Compound & System & Theory & Remark & Quadrupole coupling C_Q of ¹⁷O [MHz] \\
\hline
amorphous InGaZnO4 & O atom (bonded to 2 Ga and 1 Zn; 3.92 Å from the defect) at an O vacancy (charge +2; the missing O was bonded to 2 In and 1 Ga; nearest metals In at 2.3 Å, Ga at 2.9 Å, In at 3.0 Å, Ga at 3.7 Å and Ga at 3.8 Å) & LAK on r²SCAN geometries & such values missed their lab check; a learned potential made the glass & 5.21 \\